First-principles data

α-alumina, missing oxygen atom paired with a germanium-for-aluminum substitution, charge +1, atom: Al with 5 O at 1.83 to 1.93 Å, 2.0 Å from the defect; HSE06 ΔSCF on r2SCAN geometries (remark: such values missed their lab check, which had only other elements); change in aluminum 2p binding energy from its perfect-crystal value: 0.54 eV